First-principles data

At the DFT-PBE level, PtSeTe (P-3m1, no. 164) shows a unit-cell parameter a of 3.950 Å.
According to DFT-PBEsol, Ca substituting for Sc (site 1 of 2) in Sc4Y3N7 (C2/m) (1 in 12) has a unit-cell parameter a of 10.93 Å, a cell parameter along the b axis of 3.304 Å, a c lattice constant of 9.884 Å, an average distance from the dopant site to its 6 nearest neighbors of 2.408 Å and a lattice volume change on a per-atom basis of 1.171 %.
According to PBE+D3(BJ), phosphorus incorporated on the sulfur sublattice (P$_\text{S}$) in MoSSe (P-6m2, no. 187) (1-in-8 replacement) has a unit-cell parameter a of 3.223 Å, a c lattice constant of 12.14 Å, an average distance from the dopant site to its 3 nearest neighbors of 2.427 Å and a lattice volume change on a per-atom basis of -1.209 %.
According to DFT-PBEsol, gold incorporated on the ruthenium sublattice (Au$_\text{Ru}$) (next to 2 Pt, 4 Rh and 6 Ru) in Ru$_{2}$RhPt (Pmm2, no. 25) (6.25% Au doping) has a unit-cell parameter a of 2.718 Å, a cell parameter along the b axis of 4.359 Å, a c lattice constant of 4.697 Å, an average distance from the dopant site to its 12 nearest neighbors of 2.755 Å and a lattice volume change on a per-atom basis of 0.869 %.
According to DFT-PBE, zinc incorporated on the thallium sublattice (Zn$_\text{Tl}$) in TlBiTe$_{2}$ (R-3m, no. 166) (1-in-7 replacement) has a unit-cell parameter a of 4.569 Å, a c lattice constant of 23.61 Å, an average distance from the dopant site to its 6 nearest neighbors of 3.262 Å and a lattice volume change on a per-atom basis of -2.916 %.
At the DFT-r2SCAN level, I substituting for Se in Sc2O2Se (I4/mmm) (1 in 5) shows a unit-cell parameter a of 3.649 Å, a c lattice constant of 11.32 Å, an average distance from the dopant site to its 22 nearest neighbors of 3.395 Å and a lattice volume change on a per-atom basis of 2.153 %.
At the DFT-r2SCAN level, LiAg3 (Pm-3m) shows a unit-cell parameter a of 4.042 Å, a density of 8.309 g/cm3, an average nearest-neighbour interatomic distance of 2.858 Å and an average distance from Ag to its 12 nearest neighbors of 2.858 Å.
At the DFT (LDA) level, tin incorporated on the antimony sublattice (Sn$_\text{Sb}$) (site 1 of 5) in Ga$_{4}$AlSb$_{5}$ (Cm, no. 8) (1-in-15 replacement) shows a unit-cell parameter a of 7.418 Å, a cell parameter along the b axis of 4.286 Å, a c lattice constant of 17.62 Å, an average distance from the dopant site to its 4 nearest neighbors of 2.589 Å and a lattice volume change on a per-atom basis of -0.088 %.
According to DFT-PBE, zinc incorporated on the indium sublattice (Zn$_\text{In}$) (next to 1 As and 3 Sb) in In$_{2}$AlAsSb$_{2}$ (P3m1, no. 156) (1-in-8 replacement) has a unit-cell parameter a of 4.443 Å, a c lattice constant of 11.01 Å, an average distance from the dopant site to its 4 nearest neighbors of 2.610 Å and a lattice volume change on a per-atom basis of -2.201 %.
According to DFT-PBE, Mg$_{4}$TeSe$_{3}$ (R3m, no. 160) has a unit-cell parameter a of 4.324 Å, a c lattice constant of 42.47 Å, a density of 3.345 g/cm3, an average nearest-neighbour interatomic distance of 2.617 Å and a min. internuclear distance of 2.594 Å.
According to DFT (LDA), MgCdZnTe$_{3}$ (Imm2, no. 44) has a unit-cell parameter a of 4.414 Å, a cell parameter along the b axis of 4.403 Å, a c lattice constant of 18.91 Å, a density of 5.286 g/cm3, an average nearest-neighbour interatomic distance of 2.686 Å and an average distance from Zn to its 4 nearest neighbors of 2.626 Å.
According to DFT-r2SCAN, silicon incorporated on the phosphorus sublattice (Si$_\text{P}$) in B$_{6}$P (R-3m, no. 166) (1-in-4 replacement) has a unit-cell parameter a of 5.996 Å, a c lattice constant of 11.93 Å, an average distance from the dopant site to its 3 nearest neighbors of 1.972 Å and a lattice volume change on a per-atom basis of 1.417 %.